amorphous InGaZnO4 (a-InGaZnO4), O atom (bonded to 1 Ga and 3 Zn; 2.98 Å from the defect) at an O vacancy (charge +2; the missing O was bonded to 1 In, 1 Ga and 2 Zn; nearest metals Zn at 1.9 Å, Ga at 2.1 Å, Zn at 2.5 Å, In at 3.0 Å and Ga at 3.1 Å)
functional: r²SCAN
remark: such values missed their lab check; a learned potential made the glass
NQCC C_Q for ¹⁷O: 2.16 MHz
EFG tensor asymmetry: 0.65